Calculated properties

* AuRuNiSi3 (Pm): GGA-PBEsol density 9.071 g/cm³, mean distance to the nearest neighbour 2.363 Å, lattice constant a 4.921 Å, lattice constant b 3.141 Å, lattice constant c 10.45 Å, β of the conventional cell 90.55 °
* rhombohedral Bi2LaGaO6 (No. 146): HSE density 7.986 g/cm³, mean distance to the nearest neighbour 2.109 Å, lattice constant a 5.929 Å, lattice constant c 14.80 Å, mean distance from the Ga site to its 6 nearest neighbours 2.056 Å